a mean-field microkinetic model on r2SCAN+rVV10//rev-vdW-DF2 (worse than guessing on published processes) gives the thermal ALD cycle Ru(CH2CHCHCH2)(CO)3 / purge / N2O / purge for Ru on Ru(0001) (doses: 10 Pa for 2 s then 100 Pa for 10 s, with 5 s purges) (remark: this model missed its lab check; the precursor already loosens a ligand as it lands; the model has no sink for the precursor's carbon, so any that stays limits growth) an ALD window lower temperature limit, 50–400 °C scan of 350 °C.

a mean-field microkinetic model on r2SCAN+rVV10//rev-vdW-DF2 (worse than guessing on published processes) predicts that Rh growth on Rh(111) by thermal ALD with alternating pulses of Rh(C2H4)2(acac) and N2O (doses: 10 Pa for 2 s then 100 Pa for 10 s, with 5 s purges, acac: acetylacetonate) (remark: this model missed its lab check; the model has no sink for the precursor's carbon, so any that stays limits growth; the slab's lower magnetic state isn't used) has an ALD window lower temperature limit, 50–400 °C scan of 300 °C.